Calculated properties

DFT-PBEsol gives Zr4AuAs (space group P4/mcc) (remark: without LO-TO splitting) a maximum zone-center phonon frequency (no LO-TO splitting) of 250 cm-1. MACE-MPA-0 (machine-learned potential) gives cubic Mn2FeGa (space group #216) (remark: without LO-TO splitting) a maximum zone-center phonon frequency (no LO-TO splitting) of 240 cm-1. DFT-PBEsol gives orthorhombic Ca2CdAsBi (space group #36) (remark: without LO-TO splitting) a maximum zone-center phonon frequency (no LO-TO splitting) of 214 cm-1. PET-MAD-S 1.6 (machine-learned potential) predicts that hexagonal Hf3PtCu2Zn3 (space group #189) (remark: doubtful: it relaxed to a cell whose proportions differ from the given one's by over 8%; without LO-TO splitting) has a maximum zone-center phonon frequency (no LO-TO splitting) of 224 cm-1.